Computed values

Formula  Symmetry  Case  Method  Remark  Result
reaction cyclo[CH2CH2CH2CH2CH2CH2]* → cyclo[CH2CH2CH2CH2CH2CH]* + H* on Al-terminated γ-TiAl(110)  -  -  rev-vdW-DF2  not checked against measurements  reaction energy with each species adsorbed separately 0.22 eV
pristine TiN(100)  -  surface N atom (bonded to 5 Ti, and to Hf of the adsorbate; 0.2 Å above the adsorbate-free surface's top heavy atom) beside intact adsorbed HfI4, coverage 0.86 per nm²  RPBE ΔSCF on r2SCAN+rVV10 geometries  its lab check passed, but had no case like this  nitrogen 1s electron binding energy below the Fermi level after calibration against a single experimental peak 397.62 eV; N 1s binding energy shift relative to the substrate peak 0.40 eV
amorphous HfO2 with 6.7 OH per nm²  -  reaction O-H* + RuCp2 → O-Ru(C5H5)* + CpH (RuCp2 = bis(cyclopentadienyl)ruthenium), 1.19 nm² cell, gas at 10 Pa  transition-state theory on ωB97M-V//r2SCAN+rVV10  r2SCAN+rVV10 missed its lab check on sticking probabilities; one patch of a glass that a learned potential made  Arrhenius activation energy referenced to the adsorbed state at 250 °C 2.42 eV; log10(k/s⁻¹) from the adsorbed state at 250 °C -11.5; log10(k_−1/s⁻¹) for the reverse step at 250 °C 6.9; log10 of the reaction probability per surface collision at 250 °C -17.8
Ni  Fm-3m, #225  atomic S adsorbate on the (111)-oriented surface, unreconstructed, with the A step (close-packed, with a square microfacet), on the vicinal (557) surface with terraces 12.0 Å wide, one S per 7.3 Å of step, with S in the terrace's middle, in an hcp hollow, bonded to 3 Ni of the terrace  PBEsol  -  μ(S) 0.0 Bohr magnetons
initially unpassivated platinum (110) surface with chlorine adsorbed to an areal density of 18.4 atoms/nm²  -  removal of one surface atom as PtCl4(g), 0.87 nm² cell  RPBE//r2SCAN+rVV10  not checked against measurements; a rebuilt layer, which a real surface needn't reach; an upper bound  energy cost of removal at the easiest site found, with any ligands abstracted from the surface 1.90 eV
ScAl7N8  Cm  P on Sc's site, an ordered alloy  DD-RSH-CAM  -  trap level Et − Ev (2+/0) 4.84 eV; trap depth Ec − Et (2+/0) 1.17 eV
W_Ga-F complex near the a-Al2O3/a-InGaZnO4 interface  -  0.5 Å into the amorphous InGaZnO4 from interface 1  HISS  one site in one model; includes a wider rearrangement of the stack; not checked against measurements  binding energy of F relative to a free F atom (positive if bound), charge state +2 before and after binding 4.92 eV; fluorine binding energy (positive when bound, relative to the free atom) for EF at the top of the valence band of amorphous InGaZnO4 0.61 eV; binding energy Eb referenced to an isolated F atom, positive for a bound state, for the Fermi level at the middle of the amorphous InGaZnO4 band gap 2.38 eV; binding energy of F relative to a free F atom (positive if bound), Fermi level at the CBM of amorphous InGaZnO4 4.24 eV
free-standing (110) film of 10 cation layers cut from zinc blende (F-43m) AlN  -  indexed on a 4.4 × 4.4 × 4.4 Å cell, 2×2 cell, with 5 H2O taken up on each face per 54 Å² cell  r2SCAN on r2SCAN+rVV10 geometries  the same calculation in r2SCAN+rVV10 missed its lab check  surface energy (mean of both faces, relative to the crystal and free H2O at 0 K) -1.64 J/m²; energy of adsorption on the initially bare film, per H2O (negative when energetically favoured) -2.816 eV
dissociation of adsorbed IrF2 into adsorbed IrF and F on the Al/Ir-terminated IrAl(110) surface  -  -  rev-vdW-DF2  this method missed its lab check; the surface itself rearranges  activation energy (Ea) relative to the adsorbed reactant state 0.52 eV
Sc-doped, O-deficient tetragonal ZrO2 (P42/nmc) with Sc on 6.25% of cation sites and compensating vacancies on 1.56% of O sites  -  clamped to the polar phase's (001) plane at -3% biaxial strain, in its own lowest orientation, one quasi-random Zr30Sc2O63 cell  LDA  the same calculation in r2SCAN+rVV10 missed its lab check  energy above the polar Pca2_1 film -48.4 meV per formula unit
OH-terminated α-cristobalite SiO2(101), 4.9 single SiOH/nm²  -  reaction Mg-O-H* + Hf(NMe2)4 → Mg-O-Hf(NMe2)3* + HNMe2 (next cycle's ligand exchange; following O-H* + MgCp2 → O-Mg(C5H5)* + CpH and then O-Mg(C5H5)* + H2O → O-Mg(OH)* + CpH; the grafted Mg is bonded to two O and one OH of the surface), 1.63 nm² cell  ωB97M-V//r2SCAN+rVV10  r2SCAN+rVV10 missed its lab check on barriers; a barrierless path may exist; a lower path may exist; the reference surface relaxed to a lower form  apparent activation energy (TS relative to the separated reactants) -1.12 eV; energy barrier of the reverse surface reaction, from adsorbed products 1.20 eV; overall reaction barrier, maximum energy rise from any state to a subsequent state, including product desorption 1.28 eV
model native oxide of Cu: Cu2O(100), bridging OH coverage 5.6 per nm²  -  reaction HfCpCl3 → Hf(C5H5)Cl2* + Cl* (with one of the surface's OH pulled off it and onto the Hf, so that the unit has no bond to the surface; HfCpCl3 = trichloro(cyclopentadienyl)hafnium), 1.43 nm² cell  HSE06-D3(BJ)//r2SCAN+rVV10  r2SCAN+rVV10 missed its lab check on barriers; an approximate top, which may be no true saddle; includes a rearrangement of the surface  ETS − EIS, with the adsorbed state as initial state (IS) 0.15 eV
gas-phase dissociative electron attachment e⁻ + C2F5CH=CH2 → CH2CHCF2⁻ + CF3  -  parent molecule: 3,3,4,4,4-pentafluoro-1-butene  B2GP-PLYP-D3(BJ)//ωB97X-D3(BJ)  not checked against measurements  thermochemical threshold at 0 K 2.85 eV
a-In–Ga–Zn–O with cation ratio In:Ga:Zn = 2:3:1  -  Zn atom (neighbours O at 1.91, 1.96, 2.03 and 2.07 Å; nearest metal Ga at 2.98 Å), defect-free, quenched sample 1  r2SCAN ΔSCF  not checked against measurements; a learned potential made the glass  XPS chemical shift ΔEb of the Zn 2p level relative to its mean in the defect-free film 0.41 eV
the gas-phase dissociative ionization e⁻ + MoMeCl3 → MoMeCl2 + Cl⁺ + 2 e⁻  -  -  PBE0-D3(BJ)//ωB97X-D3(BJ)  not checked against measurements  thermochemical threshold at 0 K 16.73 eV
adsorbed CH3C(C)C(CH3)O on Ru(0001)  -  -  rev-vdW-DF2  this method missed its lab check  formation energy E_f with respect to gaseous CH4, H2O and H2 3.44 eV
CH3O_ad → HCHO_ad + H_ad on PtSi (011) (Si-terminated, axes b < a < c)  -  -  harmonic transition-state theory on optB88-vdW//rev-vdW-DF2  the same calculation in rev-vdW-DF2 missed its lab check on barriers  base-10 logarithm of the forward reaction rate constant in s⁻¹ at 200 °C -1.4; base-10 logarithm of the forward reaction rate constant in s⁻¹ at 300 °C 0.9; base-10 logarithm of the forward reaction rate constant in s⁻¹ at 400 °C 2.6; log10 of the backward rate constant in site⁻¹ s⁻¹ at 300 °C and unit coverages 2.9
amorphous InGaZnO4  -  O atom (bonded to 1 Ga and 2 Zn; 2.55 Å from the defect) at interstitial H (charge -1; as H on metal; nearest metals Zn at 1.7 Å, Zn at 1.7 Å, Zn at 2.6 Å, Zn at 2.8 Å and Zn at 3.3 Å)  HSE06 on r2SCAN geometries  such values missed their lab check; a learned potential made the glass; usually not the lowest form at this charge; includes a lasting rearrangement of the glass  ¹⁷O C_Q 5.99 MHz
H⁻ formation from gaseous CH2 by electron-induced ion-pair dissociation, leaving CH⁺  -  -  ωB97M-V//ωB97X-D3(BJ)  not checked against measurements  thermochemical threshold at 0 K 14.20 eV
a-In–Ga–Zn–O with cation ratio In:Ga:Zn = 2:2:1  -  Zn atom (bonded to 4 O at 1.95 to 2.01 Å), defect-free, quenched sample 5  LAK on r2SCAN geometries  such values missed their lab check; a learned potential made the glass  ⁶⁷Zn quadrupole coupling C_Q (eQV_zz/h) 19.4 MHz
In-Zn-O in the amorphous phase (In:Zn at. ratio 1:3)  -  O atom (bonded to 2 In and 2 Zn; to 2 In and 1 Zn without the defect; 3.46 Å from the defect) at an O vacancy holding one H (charge +1; as H on metal; the missing O was bonded to 2 In and 2 Zn; nearest metals Zn at 1.8 Å, In at 2.2 Å, In at 2.4 Å, Zn at 2.6 Å and Zn at 3.0 Å)  LAK on r2SCAN geometries  such values missed their lab check; a learned potential made the glass; the sign means little, as η is near 1  ¹⁷O C_Q -2.89 MHz
the aqueous cleavage of the Al-O bond of Al(OH)F(H2O)-OAl(OH)2(H2O) (a cluster model of Al2O3) by HF2⁻  -  3 further explicit waters, etchant at 1 mol/L, a path on which the metal first binds the new group  r2SCAN-D4/SMD//B3LYP-D4  this method missed its lab check; the change with temperature is unreliable; the metal has fewer neighbors than in many solids, so may react far more easily than its film; the metal may hold too few waters; ωB97M-V's barriers on metals are below measured ones; forms with a further bridge, which can be much lower, were left out  lg(k/s⁻¹) per bond from Eyring theory at 80 °C and c(etchant) = 1 mol/L 7.4
gaseous Al(nBu)Cl2  -  name: butyldichloroaluminium  ωB97M-V//ωB97X-D3(BJ)  -  Al-centred 3p character of the orbital holding the additional electron in the structurally relaxed anion 44 %; Al-centred 3s character of the orbital holding the additional electron in the structurally relaxed anion 26 %; Cl-centred 3p character of the orbital holding the additional electron in the structurally relaxed anion 12 %; C-centred 2p character of the orbital holding the additional electron in the structurally relaxed anion 6 %; fraction of the relaxed anion's excess-electron orbital outside the occupied free-atom shells 7 %; RMS radius of the excess-electron orbital in the relaxed anion 2.1 Å
orthorhombic Ta3N5  -  B replacing N, on the 4c site with 4 Ta neighbours at a mean 2.14 Å  HSE06  an unsure finite-size correction  zero-phonon energy for hole capture at a centre of charge +5 1.32 eV; dFC (hole capture, initial charge state +5) 0.73 eV; mean phonon energy ħω for hole capture at q = +5 54 meV; lower bound on the HR factor for hole capture at charge +5 13.6; classical barrier for nonradiative hole capture in charge state +5 0.12 eV; luminescence peak if a centre of charge +5 captures a hole radiatively 0.58 eV
ZB AlN:Mg,O (2.08% of cations replaced by Mg, 2.08% of anions by O)  -  stress-free, one quasi-random Al47MgN47O cell  r2SCAN+rVV10  -  average QTAIM atomic charge of Al 2.49 e; average QTAIM atomic charge of Mg 1.69 e; average QTAIM atomic charge of N -2.49 e; average QTAIM atomic charge of O -1.78 e
ZrSi2  Cmcm, #63  P replacing Si, the 4c Si site whose nearest neighbor is Si at 2.39 Å  LAK + defect scattering theory  not checked against measurements  isotropic average of the dilute-limit defect resistivity per at.% 3.97 μΩ cm per at.%
the gas-phase dissociative ionization e⁻ + WO2(NMe2)2 → WO2(NMe2)⁺ + NMe2 + 2 e⁻  -  -  B2GP-PLYP-D3(BJ)//ωB97X-D3(BJ)  not checked against measurements  thermochemical threshold at 0 K 11.86 eV
H-covered diamond(001)-2×1  -  neutral P atom on C's site, 1.01 nm² cell  r2SCAN+rVV10  a carrier lies partly on the slab's underside; its electronic state is in doubt  Bader charge of the P atom (in the third atomic layer (between the dimer rows)) 3.08 e; Bader charge of the P atom (in the third atomic layer (under a dimer row)) 3.20 e; Bader charge of the P atom (in the fourth atomic layer (between the dimer rows)) 3.11 e; Bader charge of the P atom (in the fourth atomic layer (under a dimer row)) 3.28 e; Bader charge of the P atom (in the sixth atomic layer) 3.22 e; Bader charge of the P atom (in the ninth atomic layer) 3.22 e
monoclinic Ga2O3  -  Zn replacing Ga, charge 0, spin 1/2, on the Ga site with 4 O at a mean 1.84 Å, about Cs symmetry, nucleus: Zn with 4 O at 1.89 to 2.02 Å, part of the defect, 2.02 Å from the atom with the most spin  r2SCAN on HSE06 geometries  the isotropic part lacks core polarization  ⁶⁷Zn isotropic hyperfine interaction A_iso -24.0 MHz; axial hyperfine parameter b(⁶⁷Zn) (where A∥ = a + 2b) 4.84 MHz
aqueous cleavage of the B-O bond of [B(OH)3-OSiH3]⁻ (a cluster model of borosilicate glass) by HF with H3O⁺  -  3 further explicit waters, etchant at 1 mol/L, its parts already together, dissociative path  LC-ωPBE-D3(BJ)/SMD//B3LYP-D4  this method missed its lab check; the change with temperature is unreliable  log₁₀(k_TST/s⁻¹) per bond (80 °C, [preassociated etchant] = 1 M) 7.5
wurtzite ZnO with hafnium substituted on 4.17% of cation sites and a compensating cation-vacancy concentration of 4.17% of cation sites  -  stress-free, one quasi-random Zn44Hf2O48 cell, single domain  r2SCAN+rVV10  not checked against measurements  elastic constant C11 185 GPa; elastic constant C12 117 GPa; elastic constant C13 103 GPa; elastic constant C33 166 GPa; elastic constant C44 34 GPa
orthorhombic (oIII, Pca2_1) ZrO2 with 4.69% of its oxygen sites left vacant without charge compensation  -  stress-free, Zr32O61 cell, uniform polarization reversal through the tetragonal structure  r2SCAN+rVV10  not checked against measurements  polarization reversal barrier 43.5 meV per formula unit; reaction energy of polarization switching, E_final − E_initial, without dopant rearrangement 0.0 meV per formula unit; ferroelectric polarization Ps along c, half of the total reversal 2P_s 56.9 μC/cm²